Task: estimate the r2SCAN+rVV10 result for the reaction SiH3* + H* → SiH2* + H2(g) (elimination from an adsorbed fragment; the group's H leaves with the other site's H) at neighbouring atoms of two dimers in one row (Ge-SiH3 and Ge-H) on otherwise H-saturated Ge(001)(2×1) (lateral cell area of 2.56 nm²) (remark: the path's product lies well above the lowest).
Answer: zero-point energy correction to the reaction energy to the separated products -0.15 eV